Calculations on FeY₂C (space group Immm, no. 71) (no spin) with GAM yield an electronic density of states near the Fermi level (within about 0.4 eV) of 1.053 states/eV per atom and a ΔE relative to the FM-initialized calculation of 342.4 meV per Fe atom.